When the (001) surface of W2Si (P4/nmm) (sites: 1) is calculated with RPA, on RPBE's structures, the adsorption energy of NH3 in the RPA is -0.70 eV.